First-principles data

MgMnPd2 (Pmma, #51) / r2SCAN / shear modulus 48 GPa / Young's modulus 128 GPa